Calculated properties

Within r²SCAN, TbRu2GeC in Cmcm (remark: doubtful: it includes the strain energy of another functional's geometry) is found to have a formation energy of -0.59 eV per atom.
Within PET-MAD-S 1.6 (machine-learned potential), VB3 in R-3m, rhombohedral is found to have a bulk modulus of 247 GPa.